Simulation summary

## cleavage of the Si–Si bond in the Si cluster model Si(OH)3-SiH3 by aqueous OH⁻, 1 M etchant, 4 more waters treated explicitly, associative channel
DLPNO-CCSD(T)/CBS//B3LYP-D4 plus ωB97M-V/SMD solvation results
remark: this method missed its lab check
Gibbs energy barrier at 25 °C (largest rise from the reactants or any minimum reached first): 59.1 kJ/mol
log10 of the Eyring rate per bond in s⁻¹ (25 °C, 1 mol/L of etchant): 2.4

## amorphous InGaZnO4, Ga atom (bonded to 5 O; 3.86 Å from the defect) at an O vacancy holding two H (charge +2; as one H on metal and a hydroxyl; the missing O was bonded to 1 In, 1 Ga and 1 Zn; nearest metals Ga at 1.8 Å, In at 2.4 Å, Zn at 2.5 Å, Zn at 3.0 Å and Ga at 3.6 Å)
DFT (r2SCAN) results
remark: such values missed their lab check; a learned potential made the glass
quadrupole coupling C_Q of ⁷¹Ga: -16.4 MHz
field-gradient asymmetry η: 0.45

## zinc-blende Si0.5Ge0.5 in F-43m, Si self-interstitial (Si_i), an ordered alloy, charge -1, spin 1/2, about C1 symmetry, nucleus: Si with 4 Ge at 2.40 to 2.41 Å, 2.96 Å from the atom with the most spin, mean of 2 alike
DD-PBE0 on HSE06 geometries results
remark: the state is in doubt; probably depends on the cell's size; the isotropic part lacks core polarization
isotropic ²⁹Si hyperfine coupling a: -89.3 MHz
axial ²⁹Si hyperfine coupling b (A∥ = a + 2b): -2.00 MHz

## m-hafnium oxide, C–Si complex (C_O–Si_Hf), charge -2, at a 4-fold site of O, C1 symmetry, local vibrational mode: the 2nd highest of 2, shared by the defect's Si and C
HSE06 at r²SCAN's lattice results
remark: its lab check passed, but had no case like this; may lie within the host's longitudinal optical band
harmonic wavenumber: 857 cm-1

## Al-terminated D513 Ni2Al3(0001) with a flat, clean surface, termination with the outermost layer 1.44 Å above the (Al) layer beneath it, primitive surface unit cell
LAK + Boltzmann transport results
remark: the same calculation in r2SCAN missed its lab check on pure metals
diffuseness 1 - p of electron scattering (share of drift momentum lost, 0 if specular): 0.086
added resistivity times thickness per surface of a thick film: 1.61 μΩ cm nm
diffuseness 1 - p of electron scattering (share of drift momentum lost, 0 if specular) (before relaxation): 0.083
added resistivity times thickness per surface of a thick film (if it were fully diffuse): 18.82 μΩ cm nm

## Be/O co-substituted wurtzite GaN (2.08% of cation sites Be, 2.08% of anion sites O), stress-free, Ga47BeN47O SQS supercell, one configuration
HSE06 on r²SCAN+rVV10 geometries results
remark: this method missed its lab check
calculated band gap (counting any defect levels): 3.3 eV

## transition state 3 for aqueous-phase rupture of the Si–N bond by OH⁻ in a Si(NHSiH3)2(NH2)-NHSiH3 cluster representing silicon nitride, 3 further explicit waters, etchant at 1 mol/L, associative path; at this point: Si-N breaks
B3LYP-D4/C-PCM results
Si-N distance (bond to the leaving group): 2.414 Å
magnitude of the imaginary frequency: 97 cm-1

## amorphous SiBCN with 8% H (modelled as Si28B24N54C8H10), one NH3 molecule, at one cell's lowest site, centred 2.24 Å from the nearest atom of the undisturbed glass, closest contact N to Si 2.05 Å
r²SCAN on r²SCAN+rVV10 geometries results
remark: not checked against measurements; the glass is a bond-switching model; for the intact gas, which may also react with the glass
solution energy (from the free gas, negative if bound): -1.14 eV

## HgTaS2 in R-3m, r2SCAN structure
PBEsol + Boltzmann transport with a constant mean free path results
remark: the same calculation in r2SCAN missed its lab check; without dispersion, so weakly bound layers or chains may lie too far apart; the lattice has imaginary phonons at 295 K in one or more functionals; so anisotropic that a polycrystal's value can lie far from the mean
apparent carrier density from the size of the mean Hall coefficient at 295 K: 3.14 ×10²² cm⁻³
Hall mobility at 295 K per nm of mean free path: 1.01 cm²/(V s)

## the gas-phase ion-pair formation e⁻ + CF3I → CF2I⁺ + F⁻ + e⁻
PBE0-D3(BJ)//ωB97X-D3(BJ) results
remark: not checked against measurements
thermochemical threshold energy at 0 K: 9.91 eV

## non-crystalline Ga-Zn oxide of metal composition Ga:Zn = 1:2, O atom (bonded to 2 Ga and 1 Zn; 3.49 Å from the defect) at an O vacancy (charge +2; the missing O was bonded to 4 Zn; nearest metals Zn at 2.2 Å, Zn at 2.6 Å, Zn at 3.0 Å, Ga at 3.1 Å and Zn at 3.2 Å)
DFT (r2SCAN) results
remark: such values missed their lab check; a learned potential made the glass; the sign means little, as η is near 1
quadrupole coupling C_Q of ¹⁷O: -3.83 MHz
field-gradient asymmetry η: 0.97

## B3-type GaN with cation-site occupancies of 8.33% Mg and 8.33% Zr, stress-free, Ga40Mg4Zr4N48 SQS supercell, one configuration
DFT (r2SCAN) results
remark: not checked against measurements
energy relative to the wurtzite phase: 20.1 meV per formula unit

## Al in Fm-3m, Be on Al's site at the intrinsic stacking fault on (111)
PBEsol on rescaled r²SCAN geometries (VASP) results
remark: not checked against measurements
segregation energy (on the site nearest the fault plane, negative if bound): 0.054 eV
segregation energy (on the lowest site near the fault, negative if bound): -0.012 eV

## the reaction Ti(HI)(NH)I3* → Ti(NH)I3* + HI* on N/Ti-terminated TiN(100)
optB88-vdW//rev-vdW-DF2 results
remark: the same calculation in rev-vdW-DF2 missed its lab check; the barrier may be far too high, as the path may not begin at the reactant's lowest pose; only an estimate, as no saddle converged
activation barrier from the adsorbed reactant: 0.84 eV

## acid hydrolysis of the Si–N bond in the silicon nitride cluster model Si(NH2)2F-N(SiH3)2 by H3O⁺ in aqueous solution, 1 M etchant, 3 more waters treated explicitly, associative channel
PBE0-D3(BJ)/SMD//B3LYP-D4 results
remark: this method missed its lab check; in ωB97M-V/SMD it lies below a neighboring minimum, so is no barrier from that side
Gibbs energy of the third transition state relative to the separated reactants (2 H transfers, 25 °C): -9.8 kJ/mol

## SiO2 layer on Si(110), Si dangling bond (backed by three Si, a centre of the Pb family) near the interface, 0.7 Å into the Si from interface 2, total charge 0, reaction: Si• + H2 → Si-H + H
LC-ωPBE results
remark: one path at one site in one model; the bonds that change differ from those named; the released atom ends up bonded, not free; the same calculation in HSE06 missed its lab check
energy of the initial state relative to the neutral dangling bond alone and H2 in the gas: 0.51 eV
energy of the transition state relative to the neutral dangling bond alone and H2 in the gas: 1.57 eV
energy of the final state relative to the neutral dangling bond alone and H2 in the gas: 1.04 eV
reaction energy from separated reactants to separated products: 1.04 eV

## hydroxyl-terminated wurtzite ZnO(0001) with bridging OH at a surface density of 5.6 nm⁻², surface Zn atom (bonded to 3 O, and to O of the adsorbate; 1.4 Å below the adsorbate-free surface's top heavy atom) beside the adsorbed product of the step O-InMe2* + H2O → O-InMe(OH)* + CH4 (earlier: InMe3 binds at O-H and loses Me as CH4), θ = 0.92 nm⁻²
r²SCAN ΔSCF on r²SCAN+rVV10 geometries results
remark: its lab check passed, but had no case like this; the slab has an unscreened polarization field; the product may have lower forms
final-state (screening) part of the Zn 2p3/2 shift (relative to the substrate's own line): 0.16 eV

## interstitial F in amorphous In-Ga-Zn oxide (In:Ga:Zn = 3:1:1), charge -1, as a fluoride ion, with F bonded to In at 2.23 Å, In at 2.24 Å
DFT (r2SCAN) results
remark: a learned potential made the glass
highest harmonic wavenumber of the defect's atoms, with the host held: 314 cm-1
Bader charge of that F: -0.80 e

## aqueous conversion of [Hg(C5H7O2)(H2O)]⁺ (linear, singlet, ligand bound by 1 C) to [Hg(C5H7O2)(H2O)3]⁺ (seesaw, singlet, ligand bound by 1 C), balanced by liquid water; ligand, in any protonation state: acetylacetonate
LC-ωPBE-D3(BJ)/SMD//B3LYP-D4 with no outer waters results
remark: not checked against measurements
standard Gibbs energy change at 25 °C: 9.1 kJ/mol

## wurtzite AlN in P63mc, Ga on Al's site next to O on N's site, in its lowest form at each charge
hybrid DFT (HSE06) results
remark: not checked against measurements
transition level above valence band (+1/-1): 4.56 eV
pressure coefficient of the transition level's height above the valence band (+1/-1): 16 meV/GPa
pressure coefficient of the transition level's depth below the conduction band (+1/-1): 27 meV/GPa

## gas-phase ion-pair formation e⁻ + Ru(MeCp)H → Ru(MeCp)⁺ + H⁻ + e⁻
ωB97M-V//ωB97X-D3(BJ) results
remark: not checked against measurements
thermochemical threshold energy at 0 K: 8.00 eV

## two-atom system of uncharged B and Y in free space, lowest-energy state found, separate α and β spatial orbitals
scalar-relativistic r²SCAN results
net number of unpaired spins (0.9 Å apart): 0.00
net number of unpaired spins (1 Å apart): 0.00
net number of unpaired spins (1.1 Å apart): 0.00
net number of unpaired spins (1.2 Å apart): 0.00
net number of unpaired spins (1.3 Å apart): 0.00
net number of unpaired spins (1.4 Å apart): 0.00

## CHNH* dissociation into CH* and NH* on the Al-terminated θ-CuAl2(001) surface
rev-vdW-DF2 results
remark: this method missed its lab check
activation barrier from the adsorbed reactant: 1.00 eV

## CaF2 in Fm-3m, Zn on Ca's site
DD-RSH-CAM results
remark: this charge state isn't settled
distance from the Zn atom to its nearest neighbour, F (charge +2): 1.93 Å
displacement of the Zn atom from the lattice site (charge +2): 0.61 Å
distance from the Zn atom to its nearest neighbour, F (charge +1): 2.01 Å
displacement of the Zn atom from the lattice site (charge +1): 0.37 Å
distance from the Zn atom to its nearest neighbour, F (charge 0): 2.04 Å
displacement of the Zn atom from the lattice site (charge 0): 0.01 Å